DFT results

ZrCu2Cd in Fm-3m by r²SCAN => mean atomic volume 16.0 A^3/atom
TlTaF8 in P-1 by r²SCAN+rVV10 => theoretical direct band gap 3.33 eV
GaAlO3 in R3c, interstitial fluorine atom by r²SCAN, against HSE06's band edges => donor transition level below the conduction band minimum 3.35 eV, acceptor CTL w.r.t. VBM 2.52 eV, deepest defect level measured from the nearest band edge 2.52 eV
Ca2N in Fd-3m by r²SCAN+rVV10 => rigidity modulus 26 GPa, Young's modulus E 67 GPa
Te3SO12 in P-1 by r²SCAN+D4 => E_form -1.02 eV atom⁻¹
W4Ni2Rh3Ir7 in Pm by r²SCAN => B0 342 GPa
InGaSeS2 in R-3m by HSE06+D3 => E_form -0.72 eV atom⁻¹
ordered Ge0.25Si0.75H in Pm by r²SCAN => theoretical direct band gap 2.33 eV
LiYO2 in R-3m, (10-14)-oriented surface by r²SCAN => surface formation energy 0.81 J/m²
ScZr2C3 in C2/m by PBEsol => B0 209 GPa
Hf15N16 in Im-3m by r²SCAN+rVV10 => B0 272 GPa
Ba2Sc2O5 in P4/mmm by PBEsol => ρ_calc 5.35 g cm⁻³, energy relative to the most stable decomposition products 47 meV/atom
MgCo3Al8O16 in P-4m2 by r²SCAN+U => rigidity modulus 102 GPa, Young's modulus E 263 GPa
Na2AlF5 in Cmcm by r²SCAN => magnetic moment per atom 0.00 μ_B/atom
Sc5Ta3B4C6 in P3m1 by r²SCAN (remark: the magnetic order is undecided) => magnetic moment per atom 0.02 μ_B/atom
Pt2CoAl in P4/mmm by r²SCAN => magnetic moment per atom 0.00 μ_B/atom
Ta14HgTe2Se2 in P-4m2 by r²SCAN+rVV10 => B0 54 GPa
NaGaO2 in Pnma by DD-RSH-CAM with spin-orbit coupling => theoretical E_gap 5.98 eV
Ti4Co2Ge3 in Amm2 by r²SCAN => magnetic moment per atom 0.00 μ_B/atom
Ta2O5 in C2/m, (20-1)-oriented surface by r²SCAN (remark: perhaps lowered by a distortion) => surface formation energy 0.45 J/m²
GaTaO4 in Cmmm by r²SCAN => E_form -2.66 eV atom⁻¹
Fe2Co4NiAl3 in R-3m by r²SCAN => maximum local magnetic moment 3.01 μB, μ_0M_s 1.12 T, magnitude of the spin polarization at the Fermi level 97 %, min(E_non-FM) − EFM 25.5 meV per magnetic atom
Co7Ni2 in P-31m, (0001)-oriented surface by the study of adsorption in BEEF-vdW (on RPBE's structures) => Bayesian error estimate σ for the adsorption energy of oxygen (BEEF-vdW) 0.20 eV
Ti10NbV17S48 in C2/m, (001)-oriented surface by r²SCAN => Ead (intact H2, r2SCAN) -0.30 eV